Relaxed structures from a DFT study of V on C's site at the coherent twin boundary on (111) in C (Fd-3m)

They can include metastable forms and reference structures, such as a clean host or a free molecule. Learned potentials proposed many of the starting structures, and made any amorphous part.

A guest at one site (C431V, charge +1), relaxed in r2SCAN:
432
Lattice="7.5515 -4.3599 0 0 8.7197 0 0 0 37.0507" pbc="T T T"
C 3.77 -2.163 1.48
C 6.293 -2.164 1.488
C 0.003 0.012 1.492
C 2.522 0.014 1.485
C 5.038 0.014 1.491
C 1.264 2.196 1.488
C 3.786 2.196 1.48
C 6.297 2.192 1.49
C 0.003 4.374 1.493
C 2.519 4.373 1.491
C 5.034 4.374 1.485
C 1.26 6.552 1.49
C 5.022 -2.886 1.985
C 1.263 -0.716 2.002
C 3.777 -0.712 2.001
C 6.295 -0.712 2.006
C 0.003 1.467 2.002
C 2.534 1.474 1.985
C 5.041 1.467 2.003
C 1.261 3.648 2.006
C 3.779 3.647 2.001
C 6.293 3.644 2.002
C 0.003 5.828 2.007
C 2.515 5.827 2.003
C 5.008 -2.881 3.507
C 1.269 -0.717 3.541
C 3.778 -0.712 3.545
C 6.294 -0.711 3.549
C 0.003 1.471 3.544
C 2.548 1.479 3.507
C 5.044 1.466 3.547
C 1.262 3.649 3.549
C 3.779 3.648 3.545
C 6.288 3.643 3.541
C 2.512 5.826 3.547
C 0.003 5.832 3.552
C 1.307 0.747 4.009
C 6.249 5.107 4.009
C 2.521 -1.444 4.065
C 5.03 -1.436 4.054
C 3.794 0.74 4.057
C 6.301 0.743 4.07
C 0.003 2.919 4.058
C 2.527 2.923 4.054
C 5.036 2.916 4.065
C 1.256 5.103 4.07
C 3.762 5.1 4.057
C 0.003 7.294 4.076
C 1.519 0.785 5.474
C 6.037 5.145 5.474
C 2.525 -1.451 5.614
C 5.015 -1.431 5.606
C 3.826 0.732 5.614
C 6.303 0.736 5.62
C 0.003 2.918 5.597
C 2.542 2.929 5.606
C 5.032 2.909 5.614
C 1.253 5.096 5.62
C 3.73 5.092 5.614
C 0.003 7.275 5.621
C 6.255 -2.154 6.117
C 2.589 -0.003 6.123
C 5.056 0.011 6.134
C 1.302 2.206 6.117
C 3.791 2.181 6.135
C 6.301 2.199 6.144
C 0.003 4.369 6.137
C 2.501 4.371 6.134
C 4.967 4.356 6.123
C 3.766 6.541 6.135
C 1.256 6.559 6.144
V 0.003 0.511 6.311
C 6.277 -2.194 7.694
C 2.527 -0.006 7.691
C 5.04 -0.01 7.684
C 1.279 2.165 7.694
C 3.785 2.172 7.685
C 6.292 2.163 7.697
C 0.003 4.348 7.685
C 2.517 4.35 7.684
C 5.029 4.354 7.691
C 1.264 6.523 7.697
C 3.772 6.532 7.685
C 0.002 8.61 7.952
C 3.781 -0.737 8.207
C 6.296 -0.736 8.207
C 2.53 1.44 8.211
C 5.039 1.438 8.209
C 1.261 3.624 8.207
C 3.775 3.623 8.207
C 0.003 5.799 8.212
C 2.518 5.798 8.209
C 5.026 5.8 8.211
C 0.002 1.44 8.258
C 6.27 3.592 8.27
C 1.287 7.951 8.27
C 3.782 -0.743 9.781
C 6.296 -0.741 9.779
C 0.002 1.44 9.818
C 2.521 1.436 9.783
C 5.035 1.434 9.782
C 1.26 3.619 9.779
C 3.774 3.617 9.781
C 6.272 3.603 9.826
C 0.003 5.798 9.784
C 2.521 5.794 9.782
C 5.035 5.796 9.783
C 1.284 7.963 9.826
C 6.292 -2.193 10.305
C 2.53 -0.017 10.313
C 5.037 -0.017 10.298
C 1.265 2.166 10.305
C 3.778 2.163 10.299
C 6.29 2.155 10.314
C 0.003 4.345 10.298
C 2.519 4.343 10.298
C 5.027 4.343 10.313
C 1.266 6.515 10.314
C 3.779 6.523 10.299
C 0.003 8.695 10.33
C 6.294 -2.194 11.845
C 2.525 -0.014 11.849
C 5.038 -0.016 11.841
C 1.263 2.166 11.845
C 3.778 2.165 11.841
C 6.294 2.159 11.849
C 0.003 4.344 11.841
C 2.519 4.344 11.841
C 5.031 4.346 11.849
C 1.262 6.519 11.849
C 3.778 6.524 11.841
C 0.003 8.702 11.856
C 5.036 -1.468 12.355
C 1.264 0.712 12.36
C 3.781 0.712 12.358
C 6.295 0.709 12.358
C 0.003 2.892 12.355
C 2.521 2.892 12.355
C 5.035 2.891 12.358
C 1.261 5.068 12.358
C 3.776 5.072 12.358
C 6.293 5.072 12.36
C 0.003 7.247 12.362
C 2.521 7.251 12.358
C 5.036 -1.467 13.896
C 1.262 0.714 13.898
C 3.78 0.714 13.897
C 6.295 0.711 13.897
C 0.003 2.893 13.896
C 2.52 2.893 13.896
C 5.036 2.893 13.897
C 1.261 5.071 13.897
C 3.777 5.073 13.897
C 6.294 5.073 13.898
C 0.003 7.251 13.898
C 2.52 7.252 13.897
C 3.779 -0.74 14.409
C 6.295 -0.741 14.409
C 0.003 1.44 14.409
C 2.521 1.44 14.409
C 5.037 1.44 14.409
C 1.261 3.619 14.409
C 3.778 3.62 14.409
C 6.295 3.62 14.409
C 0.003 5.798 14.41
C 2.519 5.8 14.409
C 5.036 5.8 14.409
C 1.262 7.98 14.409
C 3.778 -0.738 15.948
C 6.295 -0.739 15.948
C 0.003 1.442 15.948
C 2.52 1.442 15.948
C 5.037 1.442 15.948
C 1.261 3.621 15.948
C 3.778 3.622 15.948
C 6.295 3.622 15.948
C 0.003 5.801 15.948
C 2.519 5.802 15.948
C 5.036 5.802 15.948
C 1.261 7.981 15.948
C 6.295 -2.191 16.46
C 2.52 -0.011 16.46
C 5.037 -0.011 16.46
C 1.261 2.169 16.46
C 3.778 2.169 16.46
C 6.295 2.169 16.46
C 0.003 4.348 16.46
C 2.52 4.349 16.46
C 5.037 4.349 16.46
C 1.261 6.529 16.46
C 3.778 6.529 16.46
C 0.003 8.709 16.46
C 6.295 -2.189 17.999
C 2.52 -0.009 17.999
C 5.037 -0.009 17.999
C 1.261 2.171 17.999
C 3.778 2.171 17.999
C 6.295 2.171 17.999
C 0.003 4.35 17.999
C 2.52 4.35 17.999
C 5.037 4.351 17.999
C 1.261 6.53 17.999
C 3.778 6.531 17.999
C 0.003 8.71 17.999
C 5.037 -1.462 18.511
C 1.261 0.718 18.511
C 3.778 0.718 18.511
C 6.295 0.718 18.511
C 0.002 2.898 18.511
C 2.52 2.898 18.511
C 5.037 2.898 18.511
C 1.261 5.078 18.511
C 3.778 5.078 18.511
C 6.295 5.078 18.511
C 0.002 7.258 18.511
C 2.52 7.258 18.511
C 5.037 -1.46 20.05
C 1.261 0.72 20.05
C 3.778 0.72 20.05
C 6.295 0.72 20.05
C 0.003 2.899 20.05
C 2.52 2.9 20.05
C 5.037 2.9 20.05
C 1.261 5.079 20.05
C 3.778 5.079 20.05
C 6.295 5.079 20.05
C 0.003 7.259 20.05
C 2.52 7.259 20.05
C 3.778 -0.733 20.562
C 6.295 -0.733 20.562
C 0.002 1.447 20.562
C 2.52 1.447 20.562
C 5.037 1.447 20.562
C 1.261 3.627 20.562
C 3.778 3.627 20.562
C 6.295 3.627 20.562
C 0.002 5.807 20.562
C 2.52 5.807 20.562
C 5.037 5.807 20.562
C 1.261 7.987 20.562
C 3.778 -0.731 22.101
C 6.295 -0.731 22.101
C 0.003 1.449 22.101
C 2.52 1.449 22.101
C 5.037 1.449 22.101
C 1.261 3.628 22.101
C 3.778 3.628 22.101
C 6.295 3.628 22.101
C 0.003 5.808 22.101
C 2.52 5.808 22.101
C 5.037 5.808 22.101
C 1.261 7.988 22.101
C 6.295 -2.184 22.613
C 2.52 -0.004 22.613
C 5.037 -0.004 22.613
C 1.261 2.176 22.613
C 3.778 2.176 22.613
C 6.295 2.176 22.613
C 0.002 4.356 22.613
C 2.52 4.356 22.613
C 5.037 4.356 22.613
C 1.261 6.536 22.613
C 3.778 6.536 22.613
C 0.002 8.716 22.614
C 6.295 -2.182 24.152
C 2.52 -0.002 24.152
C 5.037 -0.002 24.152
C 1.261 2.178 24.152
C 3.778 2.178 24.152
C 6.295 2.178 24.152
C 0.002 4.357 24.152
C 2.52 4.357 24.152
C 5.037 4.357 24.152
C 1.261 6.537 24.152
C 3.778 6.537 24.152
C 0.002 8.717 24.152
C 6.295 -3.635 24.665
C 2.52 -1.455 24.665
C 5.037 -1.455 24.665
C 1.261 0.725 24.665
C 3.778 0.725 24.665
C 6.295 0.725 24.665
C 0.002 2.905 24.665
C 2.52 2.905 24.665
C 5.037 2.905 24.665
C 1.261 5.085 24.665
C 3.778 5.085 24.665
C 0.002 7.265 24.665
C 6.295 -3.633 26.202
C 2.52 -1.453 26.202
C 5.037 -1.453 26.202
C 1.261 0.727 26.202
C 3.778 0.727 26.202
C 6.295 0.727 26.202
C 0.003 2.906 26.202
C 2.52 2.906 26.202
C 5.037 2.906 26.202
C 1.261 5.086 26.202
C 3.778 5.086 26.202
C 0.002 7.266 26.202
C 5.037 -2.906 26.718
C 1.261 -0.726 26.718
C 3.778 -0.726 26.718
C 6.295 -0.726 26.718
C 0.002 1.454 26.718
C 2.52 1.454 26.718
C 5.037 1.454 26.718
C 1.261 3.634 26.718
C 3.778 3.634 26.718
C 6.295 3.634 26.718
C 0.002 5.814 26.718
C 2.52 5.814 26.718
C 5.037 -2.904 28.281
C 1.261 -0.724 28.281
C 3.778 -0.724 28.281
C 6.295 -0.724 28.281
C 0.002 1.456 28.281
C 2.52 1.456 28.281
C 5.037 1.456 28.281
C 1.261 3.636 28.281
C 3.778 3.636 28.281
C 6.295 3.636 28.281
C 0.002 5.816 28.281
C 2.52 5.816 28.281
C 6.295 -3.63 28.797
C 2.52 -1.45 28.797
C 5.037 -1.45 28.797
C 1.261 0.73 28.797
C 3.778 0.73 28.797
C 6.295 0.73 28.797
C 0.002 2.91 28.797
C 2.52 2.91 28.797
C 5.037 2.91 28.797
C 1.261 5.09 28.797
C 3.778 5.09 28.797
C 0.002 7.27 28.797
C 6.295 -3.628 30.334
C 2.52 -1.448 30.334
C 5.037 -1.448 30.334
C 1.261 0.732 30.334
C 3.778 0.731 30.334
C 6.295 0.731 30.334
C 0.002 2.911 30.334
C 2.52 2.911 30.334
C 5.037 2.911 30.334
C 1.261 5.091 30.334
C 3.778 5.091 30.334
C 0.002 7.271 30.334
C 3.778 -2.175 30.846
C 6.295 -2.175 30.846
C 0.003 0.006 30.846
C 2.52 0.005 30.846
C 5.037 0.005 30.846
C 1.261 2.185 30.846
C 3.778 2.185 30.846
C 6.295 2.185 30.846
C 0.003 4.365 30.846
C 2.52 4.365 30.846
C 5.037 4.365 30.846
C 1.261 6.545 30.846
C 3.778 -2.173 32.385
C 6.295 -2.173 32.385
C 0.003 0.007 32.385
C 2.52 0.007 32.385
C 5.037 0.007 32.385
C 1.261 2.187 32.385
C 3.778 2.187 32.385
C 6.296 2.187 32.385
C 0.003 4.367 32.385
C 2.52 4.367 32.385
C 5.037 4.367 32.385
C 1.261 6.547 32.385
C 5.037 -2.899 32.898
C 1.261 -0.719 32.897
C 3.778 -0.719 32.897
C 6.295 -0.719 32.897
C 0.003 1.461 32.898
C 2.52 1.461 32.898
C 5.037 1.461 32.897
C 1.261 3.641 32.897
C 3.778 3.641 32.897
C 6.296 3.641 32.897
C 0.003 5.821 32.898
C 2.519 5.821 32.897
C 5.037 -2.897 34.437
C 1.261 -0.717 34.436
C 3.778 -0.717 34.436
C 6.295 -0.717 34.436
C 0.003 1.463 34.437
C 2.52 1.463 34.437
C 5.037 1.463 34.436
C 1.261 3.643 34.436
C 3.778 3.643 34.436
C 6.296 3.643 34.436
C 0.003 5.823 34.437
C 2.519 5.823 34.436
C 6.296 -3.623 34.949
C 2.519 -1.443 34.947
C 5.037 -1.443 34.949
C 1.261 0.737 34.949
C 3.779 0.736 34.948
C 6.296 0.736 34.949
C 0.003 2.917 34.949
C 2.52 2.917 34.949
C 5.038 2.917 34.947
C 1.261 5.096 34.949
C 3.778 5.096 34.948
C 0.003 7.277 34.949
C 6.295 -3.621 36.488
C 2.518 -1.441 36.485
C 5.036 -1.441 36.487
C 1.261 0.738 36.488
C 3.78 0.738 36.487
C 6.296 0.738 36.489
C 0.003 2.919 36.488
C 2.521 2.919 36.487
C 5.039 2.919 36.485
C 1.261 5.098 36.489
C 3.777 5.098 36.487
C 0.003 7.278 36.488
C 3.774 -2.166 36.996
C 6.295 -2.167 37
C 0.003 0.012 37.002
C 2.52 0.012 36.998
C 5.037 0.012 37.001
C 1.261 2.193 37
C 3.783 2.194 36.996
C 6.296 2.192 37
C 0.003 4.372 37.002
C 2.519 4.372 37.001
C 5.036 4.372 36.998
C 1.26 6.551 37

A guest at one site (C431V, charge +1, net moment 0.1 μB), relaxed in r2SCAN:
432
Lattice="7.5515 -4.3599 0 0 8.7197 0 0 0 37.0507" pbc="T T T"
C 6.292 -2.18 1.493
C 0.001 0 1.491
C 2.517 -0.001 1.494
C 5.033 0 1.491
C 7.551 0 1.493
C 1.258 2.179 1.494
C 3.775 2.179 1.494
C 6.293 2.18 1.493
C 2.517 4.358 1.491
C 5.035 4.36 1.493
C 1.258 6.538 1.493
C 3.776 6.538 1.493
C 5.034 -2.907 2.007
C 3.776 -0.728 2.005
C 6.29 -0.726 2.004
C 0 1.453 2.006
C 2.517 1.453 2.008
C 5.034 1.453 2.005
C 1.258 3.633 2.005
C 3.776 3.633 2.005
C 6.295 3.634 2.003
C 0 5.812 2.007
C 2.517 5.809 2.004
C 1.258 7.992 2.006
C 5.034 -2.907 3.547
C 7.549 -2.906 3.545
C 3.775 -0.73 3.545
C 6.288 -0.724 3.541
C 5.036 1.454 3.545
C 1.256 3.634 3.545
C 3.778 3.634 3.545
C 6.298 3.635 3.541
C 0 5.812 3.547
C 2.517 5.807 3.541
C 1.259 7.99 3.545
C 2.517 1.453 3.551
C 7.542 -1.448 4.048
C 5.044 2.912 4.048
C 2.517 7.255 4.048
C 6.294 -3.632 4.06
C 5.032 -1.454 4.06
C 1.257 0.725 4.061
C 3.777 0.725 4.061
C 6.291 0.727 4.06
C 2.517 2.908 4.06
C 1.258 5.084 4.06
C 3.776 5.084 4.06
C 0.002 7.266 4.06
C 6.293 -3.631 5.603
C 5.031 -1.455 5.603
C 7.532 -1.442 5.577
C 1.251 0.722 5.603
C 3.783 0.722 5.602
C 6.292 0.729 5.603
C 2.517 2.915 5.602
C 5.054 2.917 5.577
C 1.256 5.084 5.603
C 3.778 5.084 5.603
C 2.517 7.243 5.577
C 0.003 7.264 5.603
C 6.284 -2.178 6.117
C 2.517 -0.033 6.09
C 5.036 -0.002 6.122
C 7.545 0.006 6.117
C 1.23 2.196 6.09
C 3.804 2.196 6.089
C 6.301 2.182 6.117
C 2.517 4.362 6.122
C 5.041 4.365 6.117
C 7.549 4.358 6.122
C 1.256 6.531 6.117
C 3.778 6.53 6.117
C 2.519 -0.228 7.586
C 1.062 2.294 7.586
C 3.969 2.291 7.585
C 6.262 -2.175 7.669
C 5.038 -0.004 7.667
C 7.53 0.024 7.669
C 6.323 2.185 7.669
C 2.516 4.364 7.667
C 5.054 4.382 7.669
C 7.547 4.357 7.667
C 1.247 6.509 7.669
C 3.787 6.508 7.669
C 7.508 -2.897 8.188
C 3.789 -0.772 8.187
C 6.286 -0.723 8.193
C 5.076 1.462 8.188
C 7.55 1.453 8.192
C 6.299 3.636 8.193
C 1.227 3.666 8.188
C 3.805 3.664 8.188
C 2.517 5.804 8.193
C 5.034 5.811 8.192
C 1.246 7.95 8.188
V 2.514 1.451 8.259
C 7.543 -2.904 9.774
C 3.776 -0.737 9.774
C 6.29 -0.726 9.766
C 5.041 1.456 9.774
C 7.551 1.453 9.768
C 1.25 3.638 9.774
C 3.782 3.637 9.774
C 6.294 3.633 9.766
C 2.517 5.81 9.766
C 5.034 5.812 9.768
C 1.257 7.983 9.774
C 2.517 1.453 10.037
C 6.288 -2.178 10.291
C 2.517 -0.03 10.337
C 5.035 -0.002 10.286
C 7.547 0.002 10.291
C 1.233 2.193 10.337
C 3.8 2.193 10.337
C 6.296 2.182 10.291
C 2.516 4.361 10.286
C 5.038 4.361 10.291
C 7.549 4.358 10.285
C 1.258 6.534 10.291
C 3.775 6.534 10.291
C 6.289 -2.179 11.837
C 5.034 -0.001 11.834
C 7.548 0.001 11.837
C 6.295 2.181 11.837
C 2.517 4.36 11.834
C 5.037 4.361 11.837
C 7.55 4.359 11.834
C 1.258 6.535 11.837
C 3.775 6.535 11.837
C 2.517 -0.023 11.869
C 1.239 2.19 11.869
C 3.795 2.19 11.87
C 6.293 -3.633 12.349
C 5.032 -1.455 12.349
C 6.292 0.727 12.349
C 1.257 5.085 12.349
C 3.776 5.085 12.349
C 0.001 7.265 12.349
C 7.54 -1.448 12.365
C 1.253 0.723 12.361
C 3.781 0.723 12.361
C 2.517 2.912 12.361
C 5.045 2.912 12.366
C 2.517 7.253 12.365
C 6.293 -3.633 13.892
C 5.033 -1.454 13.892
C 7.545 -1.451 13.9
C 1.256 0.724 13.898
C 3.778 0.724 13.898
C 6.292 0.726 13.892
C 2.517 2.908 13.898
C 5.04 2.909 13.901
C 1.258 5.085 13.892
C 3.776 5.085 13.892
C 0 7.266 13.892
C 2.517 7.259 13.9
C 7.549 -2.907 14.409
C 3.776 -0.73 14.409
C 6.29 -0.726 14.409
C 2.517 1.452 14.407
C 5.036 1.453 14.409
C 1.256 3.634 14.409
C 3.777 3.634 14.409
C 6.295 3.634 14.409
C 0 5.812 14.405
C 2.517 5.809 14.409
C 5.034 5.812 14.405
C 1.258 7.99 14.409
C 7.55 -2.907 15.948
C 3.776 -0.728 15.948
C 6.291 -0.726 15.948
C 2.517 1.452 15.947
C 5.035 1.453 15.948
C 1.258 3.633 15.948
C 3.776 3.633 15.948
C 6.294 3.633 15.948
C 0 5.812 15.946
C 2.517 5.81 15.948
C 5.034 5.812 15.946
C 1.258 7.991 15.948
C 6.292 -2.18 16.46
C 0 -0.001 16.461
C 2.517 -0.001 16.459
C 5.034 -0.001 16.461
C 7.55 0 16.46
C 1.258 2.179 16.459
C 3.776 2.179 16.459
C 6.293 2.179 16.46
C 2.517 4.359 16.461
C 5.035 4.359 16.46
C 1.258 6.538 16.46
C 3.775 6.538 16.46
C 6.292 -2.181 17.999
C 0 -0.001 17.999
C 2.517 -0.001 17.999
C 5.034 -0.001 17.999
C 1.258 2.179 17.999
C 3.775 2.179 17.999
C 6.293 2.179 17.999
C -0.001 4.359 17.999
C 2.517 4.359 17.999
C 5.034 4.359 17.999
C 1.258 6.539 17.999
C 3.775 6.539 17.999
C 5.034 -1.454 18.512
C 1.258 0.726 18.512
C 3.775 0.726 18.512
C 6.292 0.726 18.512
C -0.001 2.906 18.511
C 2.517 2.906 18.512
C 5.034 2.906 18.511
C 1.258 5.086 18.512
C 3.775 5.086 18.512
C 6.293 5.086 18.512
C 0 7.266 18.512
C 2.517 7.265 18.511
C 5.034 -1.454 20.051
C 1.258 0.726 20.051
C 3.775 0.726 20.051
C 6.292 0.726 20.051
C 0 2.906 20.05
C 2.517 2.906 20.051
C 5.034 2.906 20.05
C 1.258 5.086 20.051
C 3.775 5.086 20.051
C 6.292 5.086 20.051
C 0 7.266 20.051
C 2.517 7.266 20.05
C 3.775 -0.727 20.563
C 6.293 -0.727 20.563
C 0 1.453 20.563
C 2.517 1.453 20.563
C 5.034 1.453 20.563
C 1.258 3.632 20.563
C 3.775 3.632 20.563
C 6.293 3.632 20.563
C 0 5.812 20.563
C 2.517 5.812 20.563
C 5.034 5.812 20.563
C 1.258 7.992 20.563
C 3.775 -0.727 22.102
C 6.292 -0.727 22.102
C 0 1.452 22.102
C 2.517 1.452 22.102
C 5.034 1.452 22.102
C 1.258 3.632 22.102
C 3.775 3.632 22.102
C 6.292 3.632 22.102
C 0 5.812 22.102
C 2.517 5.812 22.102
C 5.034 5.812 22.102
C 1.258 7.992 22.102
C 3.776 -2.181 22.615
C 6.293 -2.181 22.615
C 0 -0.001 22.615
C 2.517 -0.001 22.615
C 5.034 -0.001 22.615
C 1.258 2.179 22.615
C 3.776 2.179 22.615
C 6.293 2.179 22.615
C 0 4.359 22.615
C 2.517 4.359 22.615
C 5.034 4.359 22.615
C 1.258 6.539 22.615
C 6.292 -2.181 24.153
C 2.517 -0.001 24.153
C 5.034 -0.001 24.153
C 1.258 2.179 24.153
C 3.775 2.179 24.153
C 6.292 2.179 24.153
C 0 4.359 24.153
C 2.517 4.359 24.153
C 5.034 4.359 24.153
C 1.258 6.539 24.153
C 3.775 6.539 24.153
C 0 8.719 24.153
C 6.293 -3.634 24.667
C 2.517 -1.454 24.667
C 5.034 -1.454 24.667
C 1.259 0.726 24.667
C 3.776 0.726 24.667
C 6.293 0.726 24.667
C 0 2.906 24.667
C 2.517 2.906 24.667
C 5.035 2.906 24.667
C 1.259 5.086 24.667
C 3.776 5.086 24.667
C 0 7.266 24.667
C 5.034 -1.454 26.204
C 1.258 0.726 26.204
C 3.775 0.726 26.204
C 6.293 0.726 26.204
C 0 2.906 26.204
C 2.517 2.906 26.204
C 5.034 2.906 26.204
C 1.258 5.086 26.204
C 3.775 5.086 26.204
C 6.293 5.086 26.204
C 0 7.266 26.204
C 2.517 7.266 26.204
C 5.035 -2.907 26.721
C 1.259 -0.727 26.721
C 3.776 -0.727 26.721
C 6.293 -0.727 26.721
C 0 1.453 26.721
C 2.518 1.453 26.721
C 5.035 1.453 26.721
C 1.259 3.633 26.721
C 3.776 3.633 26.721
C 6.293 3.633 26.721
C 0 5.813 26.721
C 2.518 5.813 26.721
C 5.035 -2.907 28.283
C 1.259 -0.727 28.283
C 3.776 -0.727 28.283
C 6.293 -0.727 28.283
C 0 1.453 28.283
C 2.518 1.453 28.283
C 5.035 1.453 28.283
C 1.259 3.633 28.283
C 3.776 3.633 28.283
C 6.293 3.633 28.283
C 0 5.813 28.283
C 2.518 5.813 28.283
C 6.293 -3.634 28.8
C 2.517 -1.454 28.8
C 5.034 -1.454 28.8
C 1.258 0.726 28.8
C 3.776 0.726 28.8
C 6.293 0.726 28.8
C 0 2.906 28.8
C 2.517 2.906 28.8
C 5.034 2.906 28.8
C 1.258 5.086 28.8
C 3.776 5.086 28.8
C 0 7.266 28.8
C 6.293 -3.634 30.337
C 2.517 -1.454 30.337
C 5.034 -1.454 30.337
C 1.259 0.726 30.337
C 3.776 0.726 30.337
C 6.293 0.726 30.337
C 0 2.906 30.337
C 2.517 2.906 30.337
C 5.034 2.906 30.337
C 1.259 5.086 30.337
C 3.776 5.086 30.337
C 0 7.266 30.337
C 6.293 -2.181 30.85
C 2.517 -0.001 30.85
C 5.034 -0.001 30.85
C 1.258 2.179 30.85
C 3.775 2.179 30.85
C 6.293 2.179 30.85
C 0 4.359 30.85
C 2.517 4.359 30.85
C 5.034 4.359 30.85
C 1.258 6.539 30.85
C 3.775 6.539 30.85
C 0 8.719 30.85
C 3.776 -2.181 32.389
C 6.293 -2.181 32.389
C 0 -0.001 32.389
C 2.517 -0.001 32.389
C 5.034 -0.001 32.389
C 1.258 2.179 32.389
C 3.776 2.179 32.389
C 6.293 2.179 32.389
C 0 4.359 32.389
C 2.517 4.359 32.389
C 5.034 4.359 32.389
C 1.258 6.539 32.389
C 3.775 -0.727 32.902
C 6.293 -0.727 32.902
C 0 1.453 32.902
C 2.517 1.453 32.901
C 5.034 1.453 32.902
C 1.258 3.632 32.902
C 3.775 3.632 32.902
C 6.293 3.632 32.902
C 0 5.812 32.901
C 2.517 5.812 32.902
C 5.034 5.812 32.901
C 1.258 7.992 32.902
C 5.034 -2.907 34.44
C 1.258 -0.727 34.44
C 3.775 -0.727 34.44
C 6.293 -0.727 34.441
C 0 1.453 34.44
C 2.517 1.453 34.44
C 5.034 1.453 34.44
C 1.258 3.632 34.44
C 3.776 3.632 34.44
C 6.293 3.632 34.441
C 0 5.812 34.44
C 2.517 5.812 34.441
C 6.293 -3.634 34.953
C 2.517 -1.454 34.953
C 5.034 -1.454 34.953
C 1.258 0.726 34.953
C 3.775 0.726 34.953
C 6.293 0.726 34.953
C 0 2.906 34.953
C 2.517 2.906 34.953
C 5.034 2.906 34.953
C 1.258 5.086 34.953
C 3.776 5.086 34.953
C 0 7.266 34.953
C 6.293 -3.634 36.492
C 5.034 -1.454 36.492
C 1.259 0.726 36.492
C 3.775 0.726 36.492
C 6.293 0.726 36.492
C 0 2.906 36.493
C 2.517 2.906 36.492
C 5.034 2.906 36.493
C 1.258 5.086 36.492
C 3.776 5.086 36.492
C 0 7.266 36.492
C 2.517 7.266 36.493
C 6.292 -2.181 37.005
C 0 0 37.004
C 2.517 0 37.005
C 5.033 0 37.004
C 1.259 2.179 37.005
C 3.775 2.179 37.005
C 6.293 2.179 37.005
C 0 4.359 37.005
C 2.517 4.358 37.004
C 5.034 4.359 37.005
C 1.258 6.539 37.005
C 3.776 6.539 37.005
